First-principles data

compound	space group	functional	real part of the dielectric function at 633 nm	imaginary permittivity ε″ at 633 nm
monoclinic CS3Ti3	P21/m	DFT (r2SCAN)	6.0	13
orthorhombic B4Mo3Sc	Amm2	DFT (r2SCAN)	-0.87	26
rhombohedral AlLaNiPt	R3m	DFT (r2SCAN)	-7.2	19
hexagonal Ba5Ga2In3Sn	P-6m2	DFT (r2SCAN)	0.51	22
orthorhombic AlNi3Sc3	Cmcm	DFT (r2SCAN)	-1.4	17
tetragonal BaGaRh	P4/nmm	r²SCAN+rVV10	0.48	15
monoclinic AlMg6Sr2	C2/m	DFT (r2SCAN)	-15	15
monoclinic Bi2Pd3Pt2	C2/m	DFT (r2SCAN)	-6.4	22
tetragonal Ca2Ga4Pt3Zn	P-4m2	DFT (r2SCAN)	-14	13
monoclinic As2La6S3Sb	C2/m	r²SCAN+rVV10	6.4	3.0
ZrB	Pnma	DFT (r2SCAN)	6.1	15
orthorhombic Al6Cu5Pt	Immm	DFT (r2SCAN)	-15	31
rhombohedral CaPt2Zn	R-3m	DFT (r2SCAN)	-0.54	17
hexagonal CuGa3Ge2Sc3	P-62m	DFT (r2SCAN)	2.2	25
tetragonal AgAl2Sc2	P4/mbm	DFT (r2SCAN)	-0.94	18
CaNi5Si3	Cmcm	DFT (r2SCAN)	-5.7	19